First-principles data

With DFT (PBE), we obtain for the (001) surface of AlTaO4 [C2/m] (12.3 Å film) a CBM depth below vacuum of 2.84 eV.
Calculations on the (110) titanium disulphide surface [I-42d] (7.6 Å thick layer) with DFT (PBE) (remark: doubtful: the cells may differ in a second way, such as a distortion that only some of them made, so their differences needn't come from the stated change) yield a CBM depth below vacuum of 5.60 eV.
Calculations on the (11-20) CuPt-ordered GaP0.5As0.5 surface (5.9 Å thick layer) with DFT (PBEsol) yield a CBM depth below vacuum of 4.98 eV.
With r²SCAN+D3(BJ), we obtain for a two-dimensional structure of ordered InSe0.5S0.5 [P6_3mc] (3-layer) (remark: doubtful) a CBM depth below vacuum of 4.86 eV.
With DFT (PBEsol), we obtain for the (10-10) wurtzite zinc monoselenide surface [P6_3mc] (13.8 Å thick layer) a CBM depth below vacuum of 4.05 eV. Experimentally, ZnSe (F-43m) has an electron affinity of 3.9 eV.
With DFT (r2SCAN), we obtain for the (11-20) KO3Br surface [R3m] (18.1 Å thick layer) a CBM depth below vacuum of 2.14 eV.
With DFT (LDA), we obtain for the (111) disodium telluride surface [Fm-3m] (8.4 Å thick layer) a CBM depth below vacuum of 1.78 eV.
With rev-vdW-DF2, we obtain for the (110) indium sesquioxide surface [C2/m] (9.5 Å thick layer) a CBM depth below vacuum of 5.37 eV. Experiment gives In2O3 (Ia-3) an electron affinity of 4.5 eV.
Calculations on the (100) SnSi2Ge3 surface [I-4m2] (slab thickness 8.1 Å, H-passivated) with PBE0@PBE yield a CBM depth below vacuum of 2.88 eV.
Calculations on the (111) surface of diamond cubic Si [Fd-3m] (15.8 Å film, hydrogen-capped) with TPSS yield a CBM depth below vacuum of 3.82 eV.
With DFT (PBE), we obtain for the (100) surface of Si2CGe [Pmn21] (8.4 Å film) a CBM depth below vacuum of 4.54 eV.
With revPBE+D3(BJ), we obtain for the (010) BGaAlP3 surface [Imm2] (3.6 Å thick layer) a CBM depth below vacuum of 3.86 eV.